compound, space group, functional, formation energy from the elements [eV atom⁻¹]
IrOsVMg, Pmma, r2SCAN meta-GGA, -0.41
CdMgGe2P4, I-4, r2SCAN+rVV10, -0.28
Sc3SiC, Cmcm, r2SCAN meta-GGA, -0.73
pyrochlore cadmium pyroniobate, -, r2SCAN meta-GGA, -2.35
Sn3Co2Te3, R32, r2SCAN+rVV10, 0.00
RuCu7Bi7NaO8Se8, Pm, r2SCAN meta-GGA, -0.75
ScKGeO4, Pnma, r2SCAN+rVV10, -2.60
Al2GeO4F2, P42/mnm, r2SCAN meta-GGA, -2.86